First-principles data

crystal & case & theory & remark & energy of molecular adsorption, with negative values meaning bound [eV] \\
\hline
amorphous SiO2 with 4.1 OH/nm² & (1,3-cyclohexadiene)(p-cymene)ruthenium adsorbed on a full inhibitor layer of acetic acid (bound by AcOH + OH* → C2H3O2* + H2O; 3.4 per nm²), less one molecule per cell,, 1.45 nm² surface unit cell & ωB97M-V//r²SCAN+rVV10 & not checked against measurements; one patch of a glass that a learned potential made; the slab has a lower form & -1.03 \\
clean Cu(111) & tetrakis(ethylmethylamido)hafnium adsorbed on a full inhibitor layer of 3-hexyne (bound by hexyne → C6H9* + ½ H2; 2.7 per nm²), 1.48 nm² surface unit cell & rev-vdW-DF2//r²SCAN+rVV10 & not checked against measurements & -0.67 \\
clean W(110) & HfCl4 adsorbed on a full inhibitor layer of 2,2,6,6-tetramethyl-3,5-heptanedione (enol) (bound by Hthd → C11H19O2* + ½ H2; 1.3 per nm²), 1.48 nm² surface unit cell & optB88-vdW//r²SCAN+rVV10 & not checked against measurements; it binds more strongly between the inhibitors & -0.67 \\
clean Co(0001) & MoO2Cl2 adsorbed on a full inhibitor layer of (dimethylamino)trimethylsilane (bound by SiMe3(NMe2) → SiC5H14N* + ½ H2; 2.0 per nm²), 1.47 nm² surface unit cell & r²SCAN+rVV10 & not checked against measurements & -2.78 \\
clean Mo(110) & MoO2Cl2 adsorbed on a full inhibitor layer of aniline (bound by aniline → C6H6N* + ½ H2; 2.6 per nm²), 1.54 nm² surface unit cell & optB88-vdW//r²SCAN+rVV10 & not checked against measurements; the adsorbed precursor is ionized, so this holds only at about one per cell & -1.16 \\
Si(100)-(2×1), with one H on each dimer atom & dicarbonyl(cyclopentadienyl)(ethyl)ruthenium adsorbed, 1.18 nm² cell & rev-vdW-DF2//r²SCAN+rVV10 & not checked against measurements & -0.48 \\
Cl-covered Si0.5Ge0.5(100)-(2×1) in which both atoms of every dimer carry one Cl each & SiH4 adsorbed, 1.22 nm² surface unit cell & rev-vdW-DF2//r²SCAN+rVV10 & not checked against measurements; one random arrangement of the alloy & -0.13 \\
clean (100)-oriented TiN surface & bis(ethylcyclopentadienyl)ruthenium adsorbed on a full inhibitor layer of N,N-dimethylaniline (bound by PhNMe2 → C8H10N* + ½ H2; 2.2 per nm²), 1.78 nm² surface unit cell & r²SCAN+rVV10 & not checked against measurements; its electronic state is in doubt & -0.80 \\
bare Ru(0001) & tetrakis(dimethylamido)hafnium adsorbed on a full inhibitor layer of chlorotrimethylsilane (bound by SiMe3Cl → SiC3H8Cl* + ½ H2; 1.9 per nm²), less one molecule per cell,, 1.57 nm² cell & rev-vdW-DF2//r²SCAN+rVV10 & not checked against measurements; includes a rearrangement of the surface; the inhibitors move aside, over an unknown barrier; the reference layer relaxed to a lower form & -1.71 \\
clean Pt(111) & ethanol adsorbed, 1.07 nm² surface unit cell & r²SCAN+rVV10 & its electronic state is in doubt & -0.83 \\
β-Si3N4(0001) with 6.0 × 10¹⁴ cm⁻² OH and 6.0 × 10¹⁴ cm⁻² NH & tricarbonyl(trimethylenemethane)ruthenium adsorbed on a full inhibitor layer of bis(dimethylamino)dimethylsilane (bound by SiMe2(NMe2)2 + H* → SiC4H12N* + C2H7N; 2.0 per nm²), 1.50 nm² surface unit cell & rev-vdW-DF2//r²SCAN+rVV10 & not checked against measurements; the slab has a lower form & -0.35 \\
amorphous Al2O3 with 7.2 OH/nm² & dicarbonyl(methylcyclopentadienyl)(nitrosyl)molybdenum adsorbed on a full inhibitor layer of (dimethylamino)trimethylsilane (bound by SiMe3(NMe2) + H* → SiC3H9* + C2H7N; 2.7 per nm²), 1.11 nm² surface unit cell & rev-vdW-DF2//r²SCAN+rVV10 & not checked against measurements; one patch of a glass that a learned potential made; the slab has a lower form & -0.65 \\
hydroxylated m-ZrO2(-111) with 4.5 × 10¹⁴ bridging OH/cm² & tricarbonyl(trimethylenemethane)ruthenium adsorbed on a full inhibitor layer of 3-hexyne (bound by hexyne + H* → C6H11*; 3.0 per nm²), 1.33 nm² surface unit cell & ωB97M-V//r²SCAN+rVV10 & not checked against measurements & -0.52 \\
bare cubic TaN(100), distorted & butylphosphonic acid adsorbed, 1.54 nm² surface unit cell & r²SCAN+rVV10 & not checked against measurements; a structure isn't fully relaxed; the adsorbed molecule has all but reacted; the ideal slab's distortion is peculiar to this cell & -2.79 \\
AlN(0001) fully covered by NH2 and NH3 in a 3:1 ratio, one per top Al site & bis(acetylacetonato)dioxomolybdenum adsorbed, 1.00 nm² surface unit cell & optB88-vdW//r²SCAN+rVV10 & not checked against measurements; crowded by its periodic images; the polar slab has an unscreened field & -1.22 \\
amorphous HfO2 with 6.7 OH/nm² & tricarbonyl(trimethylenemethane)ruthenium adsorbed on a full inhibitor layer of acetic acid (bound by AcOH + OH* → C2H3O2* + H2O; 6.7 per nm²), less one molecule per cell,, 1.19 nm² surface unit cell & r²SCAN+rVV10 & not checked against measurements; one patch of a glass that a learned potential made & -0.52 \\